Calculated properties

formula	symmetry	case	method	remark	result	experimental value
hcp Ru	P63/mmc	-	DFT (r2SCAN)	-	density of states within about 0.2 eV of the Fermi level 0.777 states/eV per atom	-
LaAuAl3	I4mm	under 3 GPa pressure	DFT (LDA)	-	density of states within about 0.2 eV of the Fermi level 0.243 states/eV per atom	-
Ba2Bi	I4/mmm	-	RPBE	-	density of states within about 0.2 eV of the Fermi level 0.565 states/eV per atom	-
HfW2MoN4	P-3m1	-1.2% (11-20) biaxial strain	DFT-PBE	-	density of states within about 0.2 eV of the Fermi level 0.350 states/eV per atom	-
PtTa4C4Sn	P3m1	-	AM05	-	density of states within about 0.2 eV of the Fermi level 0.591 states/eV per atom	-
TiMo3CN3	P3m1	+2.25% shear, axes [1-100] and [0001]	MS2	-	density of states within about 0.2 eV of the Fermi level 0.311 states/eV per atom	-
RhIrAl2	P4/mmm	-	LDA (VWN)	-	density of states within about 0.2 eV of the Fermi level 0.277 states/eV per atom; mean Fermi velocity 4.484 10⁵ m/s	-
lanthanum ferrite	Pm-3m	-	DFT-PBEsol	-	density of states within about 0.2 eV of the Fermi level 0.482 states/eV per atom; spin polarisation near the Fermi level -63.79 %; largest spin moment on one atom 2.417 μB	LaFeO3 (Pnma): ordered moment 4.6 μB (for Fe)
TiSeTe	-	two-dimensional crystal	LDA (VWN)	-	density of states within about 0.2 eV of the Fermi level 0.440 states/eV per atom	-
Co3PdPt3	R3	-	LAK	-	density of states within about 0.2 eV of the Fermi level 0.563 states/eV per atom; spin polarisation near the Fermi level -55.85 %; largest spin moment on one atom 2.197 μB	-
manganese phosphide	Pnma	-	PW91	-	density of states within about 0.2 eV of the Fermi level 1.054 states/eV per atom	-
LaFe2	Fd-3m	FM ordering	DFT-PBEsol	-	density of states within about 0.2 eV of the Fermi level 1.104 states/eV per atom; spin polarisation near the Fermi level -44.57 %; largest spin moment on one atom 2.034 μB	-
HfTiV2N4	P2/m	-	SCAN	-	density of states within about 0.2 eV of the Fermi level 0.498 states/eV per atom	-
RuCo	Pm-3m	-	DFT-PBEsol	-	density of states within about 0.2 eV of the Fermi level 1.676 states/eV per atom; mean Fermi velocity 3.194 10⁵ m/s; spin polarisation near the Fermi level -51.72 %; largest spin moment on one atom 1.329 μB; energy relative to the Pm structure 184.5 meV/atom	-
Cu2NiSn	Cmcm	+1% (001) biaxial strain	LAK	-	density of states within about 0.2 eV of the Fermi level 0.447 states/eV per atom	-
Mn2NiSSe2	P3m1	-	DFT (LDA)	-	density of states within about 0.2 eV of the Fermi level 0.572 states/eV per atom; spin polarisation near the Fermi level 3.16 %; largest spin moment on one atom 3.682 μB	-
Co2PtPdSi2	P-4m2	-	revPBE	-	density of states within about 0.2 eV of the Fermi level 0.507 states/eV per atom	-
Ni2Au2In3Sn3	P3m1	+0.8% (10-10) biaxial strain	DFT-PBEsol	-	density of states within about 0.2 eV of the Fermi level 0.336 states/eV per atom; energy relative to the unstrained cell 1.079 meV/atom; mean in-plane stress, positive in tension 1.129 GPa	-
ordered NbSe1.5Te0.5	-	two-dimensional crystal	DFT (r2SCAN)	-	density of states within about 0.2 eV of the Fermi level 0.789 states/eV per atom	-
Sn	Pm-3m	-	rSCAN	doubtful	density of states within about 0.2 eV of the Fermi level 0.549 states/eV per atom	-
nickel monosilicide	Pmmn	under 8 GPa pressure	DFT-PBEsol	-	density of states within about 0.2 eV of the Fermi level 0.262 states/eV per atom; mean Fermi velocity 5.974 10⁵ m/s	-
CoCu	Cmmm	-	vdW-DF-C09	-	density of states within about 0.2 eV of the Fermi level 1.044 states/eV per atom; mean Fermi velocity 3.102 10⁵ m/s; spin polarisation near the Fermi level -65.66 %; largest spin moment on one atom 1.516 μB	-
ScGe2TaS6	Fm-3m	-	DFT (LDA)	-	density of states within about 0.2 eV of the Fermi level 0.387 states/eV per atom	-
InSe	P63/mmc	-	DFT-PBE	-	density of states within about 0.2 eV of the Fermi level 0.372 states/eV per atom	-